First-principles data

Within r2SCAN with HSE06 band edges, Hg(Ag) in AgCuGeHgS₄ [I4̄, tetragonal] (in the growth environment that most promotes this defect) is found to have an E_form (E_F at midgap) of -0.03 eV.

Within r2SCAN+rVV10 with HSE06 band edges, Li(Zn) in CdMg₂Se₄Zn [I4̄2m, tetragonal] (in the growth environment that most promotes this defect) is found to have an E_form (E_F at midgap) of 0.30 eV.